Simulation summary

Co2Pd5TlAs2 in I4/mmm; DFT (r2SCAN); magnetic moment per atom 0.0 μB per atom